DFT results

alpha-quartz SiO2(0001) bearing 9.7 geminal silanol groups per square nanometer, surface O atom (bonded to H and Si, and to B of the adsorbate; donating an H bond to O; level with the adsorbate-free surface's top heavy atom) beside intact adsorbed BCl3, coverage 0.70 per nm²; r2SCAN+rVV10; O-H bond distance: 1.01 Å; O-Si bond distance: 1.70 Å; oxygen–boron bond distance to the adsorbate: 1.55 Å; hydrogen-bond distance from the donated H to the O acceptor: 1.67 Å